cubic NpN (neptunium nitride) [Fm$\bar{3}$m], (0 0 1)-oriented surface, 14.4 Å film / r²SCAN / work function 2.26 eV
wurtzite CdSe [P6$_3$mc], vanadium-on-Cd substitution, 1 in 18 / PBEsol (remark: doubtful: the moment doesn't fit the electron count, so bands are partly filled on this k-mesh) / calculated widest gap near the Fermi level 0.736 eV / calculated gap between filled and empty levels 0.000 eV; vs expt.: undoped CdSe (hexagonal, P63mc): band gap = 1.74 eV
CsRbY2Se4 [P-6m2], neutral Rb-on-Cs antisite, 32-atom cell, from the pure elements / LDA (remark: doubtful: it includes the strain energy of another functional's geometry) / formation energy 0.21 eV
monoclinic Cl2 Hf1 S1 Te1 [Cm] / r²SCAN+D3(BJ) / volume 25.5 Å³/atom
rhombohedral Ru(0001) [R$\bar{3}$m], 17.1 Å film / HSE06 / calculated band gap 0.00 eV; vs expt.: bulk Ru (phase not stated): band gap = 0 eV (a metal, no gap)
tetragonal IrCu$_8$ intermetallic [I4/mmm] / rMS-RPBEl (remark: doubtful: it includes the strain energy of another functional's geometry) / formation energy 0.05 eV/atom
trigonal As1 Ga6 In2 N7 [P3m1], neutral vacant N site (site 4 of 7), 48-atom cell / WC (remark: doubtful) / net spin moment of the cell 0.001 μB / largest spin moment on one atom 0.000 μB
hexagonal Mo$_3$VTe$_8$ (molybdenum vanadium telluride) [P$\bar{6}$m2], neutral vacant Mo site (site 1 of 2), 36-atom cell / r²SCAN+rVV10 / mean outward shift of the defect site's first shell of neighbours -0.020 Å / largest shift of a host atom 0.021 Å
Hf6O [R-3], Zr substituting for Hf, 1 in 24 / HSE12s / density of states within about 0.4 eV of the Fermi level 0.379 states/eV per atom
M-type GdTaO4 [C2/c], (010) surface, 11.0 Å film / HSE06 / largest spin moment on one atom 6.934 μB
rhombohedral At1 Cu1 O2 Sr2 [R$\bar{3}$m], neutral Cu-on-At antisite, 42-atom cell, from the pure elements / PBEsol / formation energy 3.94 eV
monoclinic Nb$_2$VO$_6$ (niobium vanadium oxide) [C2/m] / AK13 (remark: doubtful) / hole mass (harmonic mean over directions) 5.113 m_e